At the PBEsol level, Nb substituting for Hf (6-fold site) in Hf3Si2 (space group P4/mbm) (4.17% Nb) shows a density of states within about 0.4 eV of the Fermi level of 0.645 states/eV per atom.

According to r2SCAN, neutral W on the Ta site in Ta3W4Mo (space group R3) (32-atom supercell) has a density of states within about 0.4 eV of the Fermi level of 0.695 states/eV per atom.

According to SCAN+rVV10, a neutral missing P atom in Ta4CoP (space group I422) (24-atom supercell) has a density of states within about 0.4 eV of the Fermi level of 0.831 states/eV per atom.

At the optB88-vdW level, a neutral Te vacancy (site 3 of 3) in Mo2Re2S5Te3 (space group Pm) (48-atom cell) shows a density of states within about 0.4 eV of the Fermi level of 0.401 states/eV per atom.